Computed values

compound & system & functional & Ru–N_amine bond distance [angstrom] & Ru–O(oxo) bond distance [angstrom] & Ru–OH2 bond length [angstrom] \\
\hline
neutral complex [RuO$_{3}$(C$_{2}$H$_{5}$NO$_{2}$)(H$_{2}$O)] in water & trigonal bipyramidal, triplet, ligand bound by 1 amine N, protonated at carboxyl O; ligand, in any protonation state: glycinate & B3LYP-D4/C-PCM with no outer waters & 2.088 & 1.743 & 2.183 \\